Q: What does RPBE//rev-vdW-DF2 give for CCO(ads) → C2(ads) + O(ads) on Ru(0001) at an O precoverage of 13.8 nm⁻² (1.02 nm² of surface per periodic cell) (remark: not checked against measurements)?
A: The energy change of the surface reaction, each species adsorbed on its own is 4.19 eV.

Task: estimate the optB88-vdW//rev-vdW-DF2 result for splitting of SiH3OH* into co-products SiH3* and OH* on the (321) face of molybdenum (remark: not checked against measurements).
Answer: energy change of the surface reaction, each species adsorbed on its own -1.17 eV

Task: estimate the optB88-vdW//r2SCAN+rVV10 result for the reaction O-H* + Hf(MeCp)2Me(OMe) → O-Hf(MeCp)2(OMe)* + CH4 (Hf(MeCp)2Me(OMe) = methoxo(methyl)bis(methylcyclopentadienyl)hafnium) at a full inhibitor layer of trimethoxy(propyl)silane (bound by Si(nPr)(OMe)3 + H* → SiC5H13O2* + CH4O; 2.8 per nm²), less one molecule per cell, on non-crystalline SiO2 with 4.1 surface OH groups per square nanometer (cell footprint 1.45 nm²) (remark: not checked against measurements; one patch of a glass that a learned potential made; the separated products may be too high; the slab has a lower form).
Answer: ΔE, separated reactants → separated products -1.97 eV

Task: estimate the rev-vdW-DF2 result for the reaction Rh(MeCp)(chd)* → Rh(cyclo[CH2CHCHCHCHCH])(MeCp)* + H* on Rh(111) (chd: 1,3-cyclohexadiene) (remark: this method puts whole depositions too far uphill).
Answer: energy change of the surface reaction, each species adsorbed on its own -2.38 eV